DFT (PBEsol) predicts that the band of the Hf-O stretch of OH bonded to Hf and Zr (one mode per cell) at the reacting site after the step O-H* + ZrCl4 → O-ZrCl3* + HCl on HfO₂(-111) (monoclinic, hydroxylated, terminal OH 2.3/nm², bridging OH 2.3/nm²) (computational cell 1.3 nm² in area) (remark: the product may have lower forms) has a mean bond distance of the stretching bonds of 2.140 angstrom.